Calculated properties

Ga3P2N [Cmc21] was studied in revPBE+D3(BJ) (remark: doubtful: it includes the strain energy of another functional's geometry), where its E_f equals -0.37 eV atom⁻¹.